Calculated properties

Formula & Space group & System & Theory & Remark & Result \\
\hline
OH/H-terminated Ge(100)-(2×1) (one of each per dimer, all OH on the same side of the dimer row) & - & surface O atom (bonded to Ge, and to Zr of the adsorbate; level with the adsorbate-free surface's top heavy atom) beside the adsorbed product of the step O-H* + Zr(NMe2)4 → O-Zr(NMe2)3* + HNMe2, coverage 0.78 per nm² & PBEsol ΔSCF on r2SCAN+rVV10 geometries & its lab check passed, but had no case like this; the product may have lower forms & core-level O 1s binding energy (from the vacuum level of the adsorbate-free surface, calibrated to one measured line) 534.84 eV \\
amorphous Ga-Zn-O with Ga:Zn = 2:1 & - & O atom (bonded to 3 Ga; 2.70 Å from the defect) at an O vacancy holding two H (charge +2; as one H on metal and a hydroxyl; the missing O was bonded to 2 Ga and 1 Zn; nearest metals Zn at 1.7 Å, Ga at 1.8 Å, Ga at 3.1 Å, Ga at 3.3 Å and Ga at 3.3 Å) & DFT (r2SCAN) & not checked against measurements; a learned potential made the glass; includes a lasting rearrangement of the glass; without the cell's charged background, about 0.2 eV higher per unit of positive charge; with the core hole its sign may differ & initial-state O 1s binding-energy shift (relative to its element's mean in the defect-free film) 0.44 eV; initial-state O 1s binding-energy shift (relative to the same atom without the defect) 0.01 eV \\
an adatom of Al on free-standing monolayer antimonene (buckled honeycomb) & - & - & hybrid DFT (HSE06) & depends on the cell's size; not checked against measurements & formation energy when neutral (from fcc Al) 1.20 eV \\
Re & P6_3/mmc & interstitial N at the I2 stacking fault on (0001) & PBEsol on r2SCAN geometries & not checked against measurements & segregation energy (on the lowest site in the fault, negative if bound) -0.164 eV \\
the reaction N2O* → NO* + N* on Mo(110) precovered with 2.3 (Cp) per nm² & - & 1.75 nm² cell & r2SCAN+rVV10//rev-vdW-DF2 & not checked against measurements; an adsorbed state may be short-lived; it may split as it lands & reaction energy (each species adsorbed separately) -2.18 eV \\
bilayer of GaSe-type Ga2SSe (S-Ga-Ga-Se from the bottom) in AbbA CbbC stacking & - & sites lettered from the bottom, anions in capitals & rev-vdW-DF2 & not checked against measurements & valence band maximum relative to the vacuum above -5.623 eV; conduction band minimum relative to the vacuum above -4.062 eV \\
AlN & - & lithium-for-aluminum substitution, charge 0, spin 1, about Cs symmetry, nucleus: N with 3 Al at 1.89 to 1.91 Å and 1 Li at 2.20 Å, with the most spin, mean of 2 alike & hybrid DFT (HSE06) & - & net p spin on the atom (in its PAW sphere) 0.483 electrons \\
zinc-blende AlP & F-43m & hydrogen-for-phosphorus substitution, charge +2, H relaxed off the site & r2SCAN + T-matrix & not checked against measurements; the defect's scattering is probably a little low; a charged defect's resonance can depend on the cell's size & lowest resonant phonon-scattering frequency (sharp or broad, from the scattering phase shifts) 6.8 THz \\
amorphous In-Ga-O with In:Ga = 1:1 & - & O atom (neighbours Ga at 1.89 Å (which has 4 O), Ga at 2.15 Å (5 O), In at 2.22 Å (5 O), In at 2.38 Å (4 O); 2.68 Å from the defect) at interstitial H (charge -1; as H on metal; nearest metals Ga at 1.7 Å, In at 1.8 Å, Ga at 2.7 Å, In at 3.1 Å and Ga at 3.3 Å) & r2SCAN ΔSCF & not checked against measurements; a learned potential made the glass; usually not the lowest form at this charge; includes a lasting rearrangement of the glass; without the cell's charged background, about 0.2 eV higher per unit of positive charge & core-level O 1s binding-energy shift (relative to its element's mean in the defect-free film) 0.51 eV \\
ML MoS2 & - & one impact of a neutral 50 eV Ar atom, incident at 75° from the normal, on a line that passes 1.18 Å from S at the top and 0.63 Å from S at the top, slab at 0 K, depths below the host's highest atom, negative above it & r2SCAN molecular dynamics & one trajectory, not a mean & kinetic energy of the projectile (at 0.8 fs) 50.02 eV; kinetic energy of the projectile (at 5 fs) 50.00 eV; kinetic energy of the projectile (at 9.2 fs) 49.99 eV; kinetic energy of the projectile (at 13.4 fs) 49.99 eV; kinetic energy of the projectile (at 17.6 fs) 49.99 eV; kinetic energy of the projectile (at 21.8 fs) 49.89 eV \\
loss of SiH3 from adsorbed SiH3N(CH3)2, giving N(CH3)2* and SiH3*, on Si-terminated CoSi2(111) already carrying 6.3 CH2CHCH2 per nm² & - & 1.12 nm² cell & optB88-vdW//rev-vdW-DF2 & the same calculation in rev-vdW-DF2 missed its lab check on clean surfaces' barriers; the barrier may be too high, as the path starts above the reactants' lowest state; the surface itself rearranges; the layer rearranges into a higher form than its reference, and a lower one may exist; the search may have missed a lower arrangement of the layer; the barrier may be too low, as DFT didn't follow the whole path; a lower path may have been missed & energy of the transition state relative to the gas-phase reactant 6.39 eV \\
MgO & Fm-3m & Na on Mg's site next to Ti on Mg's site, in its lowest form at each charge & hybrid DFT (HSE06) & the supercell may bias an open shell's anisotropy; not checked against measurements & lowest principal value of the elastic dipole (positive if it expands the crystal) (charge 0) 5.1 eV; middle principal value of the elastic dipole (positive if it expands the crystal) (charge 0) 6.4 eV; highest principal value of the elastic dipole (positive if it expands the crystal) (charge 0) 7.2 eV \\